Calculated properties

Within PBEsol, the (100) surface plane of TiMoSi₄ [C2/m, #12] (13.5 Å film) is found to have a DOS near EF (about ±0.2 eV) of 0.536 states/eV per atom.